First-principles data

Compound & Space group & Method & Result \\
\hline
C13H10FNO & P21 & r2SCAN+rVV10 & modulus of the nitrogen nuclear quadrupole coupling e²Qq/h 3.52 MHz; highest nuclear quadrupole resonance frequency of nitrogen 2.86 MHz; V_zz at the F nucleus 27.1 ×10²¹ V/m²; F quadrupolar asymmetry parameter η_Q 0.17 \\
BaV(SO4)2 & R-3 & r2SCAN+U & modulus of the vanadium nuclear quadrupole coupling e²Qq/h 0.754 MHz; highest nuclear quadrupole resonance frequency of vanadium 0.162 MHz; V_zz at the S nucleus -0.25 ×10²¹ V/m²; S quadrupolar asymmetry parameter η_Q 0.00; modulus of the sulfur nuclear quadrupole coupling e²Qq/h 0.415 MHz; highest nuclear quadrupole resonance frequency of sulfur 0.207 MHz \\